1. Na2Li(SH)3 (space group Cm): r2SCAN+rVV10 magnetic moment per atom 0.00 μ_B/atom
2. LaIBr2 (space group Pmmn): r2SCAN+rVV10 mean atomic volume 37.1 Å³/atom
3. BaCaTi2O6 (space group Amm2): r²SCAN (remark: without LO-TO splitting) maximum zone-center phonon frequency (no LO-TO splitting) 805 cm⁻¹
4. lanthanum oxide iodide (LaOI) (space group P4/nmm): r2SCAN+D4 ΔHf -3.11 eV atom⁻¹
5. ordered Hg0.5Zn0.5 (space group P2_13): r²SCAN ρ_calc 11.49 g/cm3, atomization energy per atom 0.80 eV atom⁻¹, D(EF) 0.193 per eV per atom
6. NbMoO5(OH) (space group P1): HSE06 calculated smallest valence-to-conduction band separation at the same k-point 3.48 eV
7. Ba2Pd (space group P-3m1): r²SCAN mean atomic volume 46.7 Å³/atom
8. LiMgTcSi (space group P4/nmm): r²SCAN mean atomic volume 14.4 Å³/atom
9. BaSrO2 (space group R-3m): HSE06 calculated smallest valence-to-conduction band separation at the same k-point 4.00 eV, ρ_calc 5.59 g/cm3, ΔE vs. competing phases 23 meV per atom
10. Pb2MgF6 (space group P-3m1): HSE06 calculated band-gap energy 6.12 eV
11. LiSbP2Se6 (space group P-31c): r2SCAN+rVV10 magnetic moment per atom 0.00 μ_B/atom
12. RaSbO3 (space group Fm-3m): r²SCAN electronic dielectric constant 6.06, lowest zone-center optical phonon frequency 87 cm⁻¹, maximum phonon frequency ω_max at Γ (with NAC) 587 cm⁻¹, average frequency of the IR-active modes 121 cm⁻¹
13. LaBiO2Cl2 (space group P4/nmm): HSE06 calculated band-gap energy 3.84 eV
14. AcPd3 (space group Pm-3m): r²SCAN ΔHf -0.75 eV atom⁻¹
15. Rb3NbTe4 (space group Pnma): r2SCAN+rVV10 magnetic moment per atom 0.00 μ_B/atom
16. orthorhombic lanthanum yttriate (space group Pnma): r²SCAN magnetic moment per atom 0.00 μ_B/atom